Calculated properties

When IrFe5 in C2/m is calculated with PET-OMat-S (machine-learned potential), the lowest optical phonon at the zone centre (negative if imaginary) is 115.9 cm⁻¹.